Computed values

With ωB97X-D3(BJ), we obtain for gaseous RuMeCl2⁺ (triplet, cation of: dichloro(methyl)ruthenium) (remark: a ground state's spin is unsure) a Ru–C distance of 1.989 angstrom, a Ru–Cl interatomic distance (central atom to ligand) of 2.106 angstrom, a smallest carbon–ruthenium–chlorine angle of 103 °, a largest angle subtended at Ru by C and Cl of 104 ° and a ∠Cl–Ru–Cl of 111 °. With DFT-PBEsol, we obtain for Mo on the Si site at the coincidence interface between tetragonal MoSi2(110) and N-terminated TaN(0001) in the WC structure (interface area per antisite atom 0.71 nm², commensurate at 4:9 surface cells, 0.1° twist, TaN strains 2.8% / 2.5%) (remark: the same calculation in r2SCAN missed its lab check; an idealized interface, with no sites tried inside the TaN; the fracture surfaces are metastable) a ΔW_sep per antisite (Rice–Wang), antisite on the TaN fracture surface, negative if embrittling of -0.71 eV. Calculations on SiBr3* dissociation into SiBr2* and Br* on the Si-terminated C49-TiSi2(021) surface (a < c < b) with rev-vdW-DF2 (remark: this method missed its lab check; the saddle is mainly another motion than the bond's breaking) yield a forward barrier E_a,fwd, referenced to the adsorbed reactant of 0.25 eV. With r2SCAN+rVV10, we obtain for one Mg atom on a free-standing trigonal-prismatic (1H) MoTe2 monolayer missing one Te atom from its upper face (relaxed adsorption geometry, approach from above) an electrons lost by Mg according to Bader charge analysis of 1.41 e, a m_Hirshfeld(Mg) of 0.09 μB, a spin moment of the whole cell (N↑ − N↓) of 2 μB and a shortest Mg–Mo interatomic distance of 2.80 angstrom. With a mean-field microkinetic model on optB88-vdW//rev-vdW-DF2 (worse than guessing on published processes), we obtain for thermal ALD of Mo on Mo(110) using MoCl4 and HCHO (doses: 10 Pa for 2 s then 100 Pa for 10 s, with 5 s purges) (remark: this model missed its lab check; saturation is unsure, as dense layers rebuild the surface; no growth of Mo, with solid C favoured; that may be false, as this functional puts deposition too far uphill) a net Mo GPC at 100 °C of 0.00 atoms/nm², a net Mo GPC at 200 °C of 0.00 atoms/nm², a net Mo GPC at 300 °C of 0.00 atoms/nm² and a net Mo GPC at 400 °C of 0.00 atoms/nm². Calculations on the gas-phase reaction HMe-amd → CH3NC(CH3)NCH2 + H2 (HMe-amd: N,N'-dimethylacetamidine) with r2SCAN+rVV10//PBE0-D3(BJ) (remark: not checked against measurements) yield a molar reaction enthalpy at 298 K of 141.0 kJ/mol. Calculations on the reaction ZrCpCl* → ZrCl* + (Cp)* on Si-terminated ZrSi2(021) (axes c < a < b) with optB88-vdW//rev-vdW-DF2 (remark: this method puts whole depositions too far uphill) yield a ΔE_rxn (species adsorbed separately) of 1.05 eV. With a collision-limit estimate on ωB97M-V//PBE0-D3(BJ), we obtain for the gas-phase reaction AlH2 → AlH + H (remark: not checked against measurements) a log10(k∞,max/s⁻¹) at 200 °C of -5.9, a log10(k∞,max/s⁻¹) at 300 °C of -2.2 and a log10(k∞,max/s⁻¹) at 400 °C of 0.4. Calculations on the gas-phase reaction AlH2Br → AlH + HBr with ωB97M-V//PBE0-D3(BJ) (remark: this method missed its lab check on main-group barriers) yield a ΔH‡ at 298 K for one step of 282.6 kJ/mol. With r2SCAN with half a core hole, we obtain for an O atom (neighbours Zn at 2.00 Å (which has 4 O), Ga at 2.01 Å (5 O), In at 2.06 Å (6 O), In at 2.26 Å (5 O)) in a-InGaZnO4 (cooling rate 270 K/ps) (defect-free melt-quenched model 3, after rearrangement to a lower-energy configuration, 1 eV broadening, energies calibrated against the measured peak of ZnO) (remark: such values missed their lab check; a learned potential made the glass) a rising-edge energy at 0.25 Mb in the O K-edge absorption spectrum of 531.72 eV, an O K-edge XAS centroid (528–548 eV) of 539.09 eV, a location of the 1st of 4 maxima in the O K-edge absorption cross-section of 533.2 eV, an E_peak (O K-edge XAS, 2nd of 4 peaks) of 535.0 eV, an O K-edge XANES peak position (peak 3 of 4) of 540.8 eV and a position of the 4th of 4 absorption peaks at the O K edge of 545.1 eV. With transition-state theory on HSE06-D3(BJ)//r2SCAN+rVV10, we obtain for the reaction O-H* + hexyne → O-(hexyne·H)* (hexyne = 3-hexyne) on amorphous MoO3 with 4.1 OH per nm² (a model of molybdenum's native oxide) (1.46 nm² cell, gas at 10 Pa) (remark: r2SCAN+rVV10 missed its lab check on sticking probabilities; a structure isn't fully relaxed; one patch of a glass that a learned potential made; the product can fall back, so it assumes a further step that takes 1 s) a base-10 logarithm of the per-site net rate in s⁻¹ at 150 °C, assuming no competing reactions of -4.1, a base-10 logarithm of the per-site net rate in s⁻¹ at 250 °C, assuming no competing reactions of -3.5, a base-10 logarithm of the per-site net rate in s⁻¹ at 350 °C, assuming no competing reactions of -3.0 and a base-10 logarithm of the per-site net rate in s⁻¹ at 450 °C, assuming no competing reactions of -3.4. Calculations on a W atom occupying a Hf lattice site in HZO (HfZrO4) (Pc) (net spin moment: 3 μB for charge -1, 2 μB for charge -2) with DD-r2SCAN (remark: one charge is never the lowest (negative U); the host also self-traps holes; such values missed their lab check) yield a vertical emission energy for radiative capture of a hole by the defect in charge state -2 of 4.26 eV. Calculations on the aqueous conversion of [Ru(OH)4(H2O)2]⁻ (octahedral, doublet) to [Ru(OH)4]⁻ (square planar, quartet) (stoichiometry completed with H₂O(l)) with LC-ωPBE-D3(BJ)/SMD//B3LYP-D4 with no outer waters (remark: not checked against measurements) yield a standard Gibbs free energy change at 25 °C of -20.5 kJ/mol. With r2SCAN+rVV10, we obtain for benzotriazole adsorbed on TiN(111), with a full layer of O in the places of the next N (coverage 1.08 per nm², intact) (remark: not checked against measurements; an idealized termination; a bond of the surface opens) an E_ads (negative for stable adsorption) of -0.89 eV. With B3LYP-D4/C-PCM with no outer waters, we obtain for [Ag(C6H5N3)(H2O)3]+ in aqueous media (roughly tetrahedral, singlet, ligand bound by 1 ring N, protonated at ring N; ligand, in any protonation state: benzotriazole) (remark: a structure keeps a stray imaginary mode) a largest harmonic wavenumber of 3838 cm^-1. Calculations on interstitial Cu in amorphous MgSiO3 (q = 0 e, averaged over the simulation cells) with PBEsol on r2SCAN geometries (remark: not checked against measurements; a learned potential made the glass) yield an energy barrier to migrate 10 Å from the most stable site of 1.29 eV.